First-principles data

compound; symmetry; case; theory; shortest distance from Mo to the nearest Mo [Å]; shortest distance from Mo to the nearest Ru [Å]; shortest distance from Ru to the nearest Ru [Å]
hexagonal Ru (elemental ruthenium); No. 194; random distribution of Mo on the Ru sublattice, 12.0 for every 100 atomic sites of the perfect crystal; DFT-PBEsol; 2.64; 2.58; 2.60